{"formula": "MoF6 adsorbed on Mo(110) precovered with 3.6 C2H5 per nm²", "case": "1.12 nm² cell", "xc": "rev-vdW-DF2", "remark": "the layer rearranges into a higher form than its reference, and a lower one may exist", "shortest bond from adsorbate Mo to surface Mo [Å]": 2.66, "shortest bond from adsorbate F to surface Mo [Å]": 2.15, "longest Mo-F bond length within the adsorbate [Å]": 2.27}
{"formula": "Mo(NH3)Cp adsorbed on Mo/N-terminated β-Mo2N(001)", "xc": "rev-vdW-DF2", "shortest bond from adsorbate Mo to surface Mo [Å]": 2.66, "shortest bond from adsorbate C to surface Mo [Å]": 2.39, "shortest bond from adsorbate H to surface Mo [Å]": 2.10, "longest Mo-C bond length within the adsorbate [Å]": 2.38, "longest C-C bond length within the adsorbate [Å]": 1.45, "Mo-N bond length within the adsorbate [Å]": 2.29}